Simulation summary

When the reaction SiH(NMe2)3 → Si(NMe2)3* + H* (SiH(NMe2)3 = tris(dimethylamino)silane) at a full inhibitor layer of aniline (bound by aniline → C6H6N* + ½ H2; 1.9 per nm²) on bare Ru(0001) (1.57 nm² cell, gas at 10 Pa) is calculated with transition-state theory on optB88-vdW//r2SCAN+rVV10 (remark: not checked against measurements; from a constrained structure, not a true saddle; with estimated vibrations), the Arrhenius activation energy of the surface reaction starting from the adsorbed state at 250 °C is 0.44 eV, the log10 of the rate constant from the adsorbed state in s⁻¹ at 250 °C is 6.2, the lg(k$_{rev}$/s⁻¹), T = 250 °C is 9.4 and the log10 of the reaction probability at 250 °C is -3.1.
We ran ωB97M(2)//PBE0-D3(BJ) on the gas-phase reaction Mo(CH2CHCHCH2)3 → Mo(CH2CHCHCH2)2 + CH2CHCHCH2 (remark: not checked against measurements; far from the other functionals; a ground state's spin is unsure) and found that its enthalpy of reaction at 298 K is 204.7 kJ mol⁻¹.
We ran r2SCAN+rVV10 on one Na atom on a free-standing GaS monolayer missing one S atom from its upper face (remark: not checked against measurements) and found that its penetration barrier from above, relative to the landing site is 3.14 eV and its ΔE‡ for upward passage through the sheet, relative to the landing site on the lower face is 3.27 eV.
When OH adsorbed on bare α-quartz SiO2(0001), closed by siloxane bridges (coverage 0.70 per nm², intact) is calculated with r2SCAN+rVV10 (remark: a bond of the surface opens), the net Bader charge of the adsorbate is -0.82 e, the vacuum level shift ΔE$_{vac}$ due to adsorption is -0.20 eV and the absolute net spin population of the adsorbate from Hirshfeld analysis is 0.00 μ_B.
We ran PBE0-D3(BJ)//ωB97X-D3(BJ) on the dissociative attachment of a free electron to RuO$_{2}$(OH)$_{2}$ (gas phase, products RuO(OH)$_{2}$⁻ and O) (remark: not checked against measurements) and found that its minimum energy thermochemically required for the reaction at 0 K is 1.98 eV.
We ran r2SCAN-D4//ωB97X-D3(BJ) on the gas-phase dissociative electron attachment e⁻ + InH(NEtMe) → In(NEtMe) + H⁻ (remark: not checked against measurements) and found that its minimum energy thermochemically required for the reaction at 0 K is 0.50 eV.
When thermal ALD of Mo on Mo(111) from MoCl5, then H2 (doses: 10 Pa for 2 s then 100 Pa for 10 s, with 5 s purges) is calculated with a mean-field microkinetic model on r2SCAN+rVV10//rev-vdW-DF2 (worse than guessing on published processes) (remark: this model missed its lab check; etching; that may be false, as this functional puts deposition too far uphill), the net GPC (Mo, 200 °C) is -0.76 atoms/nm² and the net GPC (Mo, 300 °C) is -0.46 atoms/nm².
We ran PBE0-D3(BJ)/SMD//B3LYP-D4 with no outer waters and a literature proton hydration energy on the aqueous equilibrium [Ge(H2PO4)(OH)3(H2O)] ⇌ [Ge(HPO4)(OH)3]⁻ + H2O + H⁺ (ligand, in any protonation state: phosphate) (remark: the same calculation in ωB97M-V/SMD missed its lab check; the method's mean absolute error on like measurements is 4.1 log units) and found that its pKa value at 25 °C is -0.3.